{"formula": "cubic Pb₃Rh₂Sn", "sg": "Pn-3m", "xc": "MACE-MPA-0 (machine-learned potential)", "bulk modulus B [GPa]": 65}
{"formula": "monoclinic HfPdSi₂Ta", "sg": "Cm", "xc": "HISS", "computed band gap [eV]": 0.00}
{"formula": "orthorhombic Al₇Cu", "sg": "Pmmm", "case": "fixed AgAl₇ cell", "xc": "HSE12s", "density of states within about 0.2 eV of the Fermi energy [states/eV per atom]": 0.317}
{"formula": "Pb2TeCl2", "sg": "P-3m1", "xc": "HSEsol", "computed minimum vertical band gap [eV]": 1.974}